First-principles data

- 6-cation-layer unsupported (101) slab of anatase TiO$_{2}$ (space group I41/amd), 2×1 cell, bare, 1 Ta on Ti sites and 1 N on O sites per 39 Å² cell, dopants in the middle layers: r²SCAN+rVV10 (remark: not checked against measurements) average effective coordination number of Ta 5.9, average Ta bond length 1.978 Å, average atoms-in-molecules (AIM) charge on tantalum 2.88 e, ⟨N$_{cat}$⟩ of N 3, average N bond length 1.930 Å, average atoms-in-molecules (AIM) charge on nitrogen -1.40 e